Task: estimate the DFT (r2SCAN) result for Rh2CoSn [I4/mmm].
Answer: interband ε2 (0.5 eV) 17, interband ε2 (0.75 eV) 17, interband ε2 (1 eV) 19, interband ε2 (1.25 eV) 22, interband ε2 (1.5 eV) 24 and interband ε2 (2 eV) 18

Task: estimate the DFT (r2SCAN) result for MnNi$_2$Zn [Fm$\bar{3}$m].
Answer: interband ε2 (0.5 eV) 24, interband ε2 (0.75 eV) 16, interband ε2 (1 eV) 17, interband ε2 (1.25 eV) 17, interband ε2 (1.5 eV) 16 and interband ε2 (2 eV) 14

Q: What does DFT (r2SCAN) give for As$_8$NiPd$_3$ [R$\bar{3}$]?
A: The interband ε2 (3 eV) is 27 and the interband ε2 (5 eV) is 8.8.

Q: What does DFT (r2SCAN) give for H5 Ru1 U1 [Immm]?
A: The interband ε2 (3 eV) is 6.0 and the interband ε2 (5 eV) is 7.5.

Q: What does r2SCAN+U give for A-site-ordered perovskite Cu$_3$GdMn$_4$O$_{12}$?
A: The interband ε2 (3 eV) is 6.2 and the interband ε2 (5 eV) is 6.3.

Q: What does DFT (r2SCAN) give for CS$_3$Te$_4$Y$_8$ [R$\bar{3}$m]?
A: The interband ε2 (0.5 eV) is 23, the interband ε2 (0.75 eV) is 24, the interband ε2 (1 eV) is 18, the interband ε2 (1.25 eV) is 12, the interband ε2 (1.5 eV) is 8.7 and the interband ε2 (2 eV) is 9.1.

Q: What does DFT (r2SCAN) give for Sc4FeAu3 [P4/mmm]?
A: The interband ε2 (0.5 eV) is 56, the interband ε2 (0.75 eV) is 28, the interband ε2 (1 eV) is 17, the interband ε2 (1.25 eV) is 12, the interband ε2 (1.5 eV) is 14 and the interband ε2 (2 eV) is 7.1.

Q: What does DFT (r2SCAN) give for Al$_3$Ca$_2$Ni [R$\bar{3}$m]?
A: The interband ε2 (3 eV) is 7.3 and the interband ε2 (5 eV) is 6.9.